DFT results

| Formula | Symmetry | measured | Method | E_form [eV atom⁻¹] |
|---|---|---|---|---|
| TaNbRu2 | P4/mmm | - | PBEsol | -0.3 |
| tetragonal AlPtTi2 | P4/mmm | - | MACE-MPA-0 (machine-learned potential) | -0.6 |
| rock-salt NTi | - | formation enthalpy -337.86 kJ/mol, or -1.7508 eV/atom (298 K) | PET-MAD-S 1.6 (machine-learned potential) | -2.0 |
| rhombohedral ordered Mg0.5Cd0.5GeO3 | R3 | - | LDA | -2.1 |